Computed values

Formula; Space group; Method; Result
La3Y2Co2; C2/m; r2SCAN; "electrons per atom (filled shells, Co 3d) 7.8; band centre from the Fermi level (filled shells, Co 3d) -1.92 eV"
Nb6MnGa; Pm-3; r2SCAN; "electrons per atom (filled shells, Nb 4d) 4.3; band centre from the Fermi level (filled shells, Nb 4d) -2.01 eV; electrons per atom (filled shells, Mn 3d) 5.5; band centre from the Fermi level (filled shells, Mn 3d) -2.69 eV; electrons per atom (filled shells, Ga 4s) 1.0; band centre from the Fermi level (filled shells, Ga 4s) -7.18 eV"
Sc2AuZn; P4/mmm; r2SCAN; "electrons per atom (filled shells, Sc 3d) 2.0; band centre from the Fermi level (filled shells, Sc 3d) -2.01 eV; electrons per atom (filled shells, Au 5d) 9.5; band centre from the Fermi level (filled shells, Au 5d) -5.29 eV; electrons per atom (filled shells, Zn 3d) 9.9; band centre from the Fermi level (filled shells, Zn 3d) -7.37 eV"
Ca2Pt3Ge5; Ibam; r2SCAN; "electrons per atom (filled shells, Pt 5d) 9.0; band centre from the Fermi level (filled shells, Pt 5d) -4.06 eV; electrons per atom (filled shells, Ge 4s) 1.5; band centre from the Fermi level (filled shells, Ge 4s) -8.88 eV; electrons per atom (filled shells, Ge 4p) 3.0; band centre from the Fermi level (filled shells, Ge 4p) -3.73 eV"
LaH2I3; C2/m; r2SCAN+rVV10; "electrons per atom (filled shells, La 5d) 1.7; electrons per atom (filled shells, La 4f) 0.2; band centre from the valence band top (filled shells, La 4f) -0.79 eV; electrons per atom (filled shells, H 1s) 1.0; band centre from the valence band top (filled shells, H 1s) -4.36 eV; electrons per atom (filled shells, I 5p) 5.3"
Y8P3OS4; R-3m; r2SCAN; "electrons per atom (filled shells, S 3p) 4.7; band centre from the Fermi level (filled shells, S 3p) -5.26 eV"
Rb4Pa3US12; Im-3m; r2SCAN+rVV10; "electrons per atom (filled shells, Rb 4p) 6.0; band centre from the valence band top (filled shells, Rb 4p) -10.15 eV; electrons per atom (filled shells, Pa 6d) 2.8; electrons per atom (filled shells, Pa 5f) 1.7; band centre from the valence band top (filled shells, Pa 5f) -1.60 eV; electrons per atom (filled shells, U 6d) 2.7"
ZrPdIn; P-62m; r2SCAN; "electrons per atom (filled shells, Zr 4d) 2.9; band centre from the Fermi level (filled shells, Zr 4d) -2.29 eV; electrons per atom (filled shells, Pd 4d) 9.2; band centre from the Fermi level (filled shells, Pd 4d) -3.87 eV; electrons per atom (filled shells, In 5s) 1.1; band centre from the Fermi level (filled shells, In 5s) -6.36 eV"
CaScRh4; F-43m; r2SCAN; "electrons per atom (filled shells, Sc 3d) 1.7; band centre from the Fermi level (filled shells, Sc 3d) -2.09 eV; electrons per atom (filled shells, Rh 4d) 8.4; band centre from the Fermi level (filled shells, Rh 4d) -2.48 eV"
Y5Si2Se2; Cmce; r2SCAN; "electrons per atom (filled shells, Y 4d) 2.2; band centre from the Fermi level (filled shells, Y 4d) -2.49 eV; electrons per atom (filled shells, Si 3p) 3.1; band centre from the Fermi level (filled shells, Si 3p) -2.57 eV; electrons per atom (filled shells, Se 4p) 4.6; band centre from the Fermi level (filled shells, Se 4p) -4.86 eV"
Tl2Zn3RhF12; C2/m; r2SCAN; "electrons per atom (filled shells, Rh 4d) 6.6; band centre from the valence band top (filled shells, Rh 4d) -3.52 eV; electrons per atom (filled shells, F 2p) 5.7; band centre from the valence band top (filled shells, F 2p) -3.59 eV"
LaPt3AuB; P6/mmm; r2SCAN; "electrons per atom (filled shells, Au 5d) 9.6; band centre from the Fermi level (filled shells, Au 5d) -4.76 eV; electrons per atom (filled shells, B 2p) 2.5; band centre from the Fermi level (filled shells, B 2p) -5.41 eV"
BaSr3In2; Pmc21; r2SCAN; "electrons per atom (filled shells, Ba 5p) 6.0; band centre from the Fermi level (filled shells, Ba 5p) -14.18 eV; electrons per atom (filled shells, In 5s) 1.7; band centre from the Fermi level (filled shells, In 5s) -4.96 eV; electrons per atom (filled shells, In 5p) 3.5; band centre from the Fermi level (filled shells, In 5p) -0.78 eV"
Mg4PdGa; I422; r2SCAN; "electrons per atom (filled shells, Pd 4d) 9.6; band centre from the Fermi level (filled shells, Pd 4d) -3.62 eV; electrons per atom (filled shells, Ga 4s) 1.5; band centre from the Fermi level (filled shells, Ga 4s) -6.98 eV; electrons per atom (filled shells, Ga 4p) 3.5; band centre from the Fermi level (filled shells, Ga 4p) -2.93 eV"
ZrTiSb; P4/nmm; r2SCAN; "electrons per atom (filled shells, Sb 5p) 3.7; band centre from the Fermi level (filled shells, Sb 5p) -4.01 eV"
Sc5Co2Ag; I4/mcm; r2SCAN; "electrons per atom (filled shells, Sc 3d) 1.9; band centre from the Fermi level (filled shells, Sc 3d) -1.56 eV; electrons per atom (filled shells, Co 3d) 8.0; band centre from the Fermi level (filled shells, Co 3d) -1.75 eV; electrons per atom (filled shells, Ag 4d) 9.7; band centre from the Fermi level (filled shells, Ag 4d) -5.44 eV"